First-principles data

| Compound | Space group | Case | Theory | Remark | Result |
|---|---|---|---|---|---|
| FrYSe2 | R-3m | -1.6% uniaxial strain along [11-20] | PET-MAD-S 1.6 (machine-learned potential) | without LO-TO splitting | top zone-centre optical mode 192 cm-1 |
| ordered Sn0.5Ge0.25Si0.25 | R3m | +3% biaxial strain in (0001), no Poisson relaxation | DFT (LDA) | - | strain energy E_s 20.98 meV atom⁻¹; mean in-plane normal stress in the tension-positive convention 3.794 GPa |
| Li2MgTiSe4 | P2/m | keeping the Li2MgZrSe4 lattice | DFT (PBEsol) | without LO-TO splitting | top zone-centre optical mode 299 cm-1 |
| Zr2RuZn | P4/mmm | - | hybrid DFT (HSE06) | - | lowest optical-branch frequency at the BZ center (negative for an imaginary mode) 113.2 cm-1 |